DFT results

Crystal & Case & Functional & Result \\
\hline
sapphire (aluminum oxide) & complex of Y on the Al site and C on the Al site, spin-1/2 center with charge 0 and roughly C1 symmetry & r2SCAN on HSE06 geometries & summed spin population Σρ(Al) 0.04 electrons; summed spin population Σρ(C) 0.67 electrons; summed spin population Σρ(O) 0.28 electrons; summed spin population Σρ(Y) 0.01 electrons \\
aluminum nitride & Hg on the Al site, 0 charge state, S = 1/2, near-C3v symmetry & r2SCAN on HSE06 geometries & summed spin population Σρ(Al) 0.01 electrons; summed spin population Σρ(Hg) 0.10 electrons; summed spin population Σρ(N) 0.89 electrons \\